Calculated properties

Calculations on Ba2H2Se in No. 139 with r2SCAN+D3(BJ) (remark: without LO-TO splitting) yield a top optical phonon of 872 cm-1.
Calculations on C2F4 in P21/c with rVV10 (remark: without LO-TO splitting) yield a top optical phonon of 1828 cm-1.
With PBEsol, we obtain for Cu2S3SeSnZn in No. 1 (+2% uniaxial deformation along [010], cell otherwise fixed) (remark: without LO-TO splitting) a top optical phonon of 318 cm-1.
With r²SCAN, we obtain for Br4In2KNa in No. 10 (remark: without LO-TO splitting) a top optical phonon of 143 cm-1.